DFT results

Within r²SCAN, Re2SSeTe2 (P3m1) (remark: doubtful: it includes the strain energy of another functional's geometry) is found to have a ΔHf of 0.01 eV per atom.

Within HSE, BaPbHf₂O₆ (Fm3̄m) is found to have an atomic volume of 14.3 A^3/atom.